crystal  system  theory  remark  (0/-) defect level below the bottom of the conduction band [eV]  (-/2-) defect level below the bottom of the conduction band [eV]  (0/2-) defect level above the top of the valence band [eV]  (0/-) defect level above the top of the valence band [eV]  (-/2-) defect level above the top of the valence band [eV]
O at an interstitial site in low-density amorphous InGaZnO4, ρ = 5.24 g cm⁻³  site of a peroxide dumbbell at defect charge 0, one O lying 1.94 and 1.97 Å from two Ga atoms, its partner 1.97 Å from Zn and 2.34 Å from In  HSE06 (relaxed in HSE06)  a learned potential made the glass; not checked against measurements, and a related check on crystals missed; one site in one model; includes a lasting rearrangement of the glass  0.79  1.04  1.81  1.94  1.69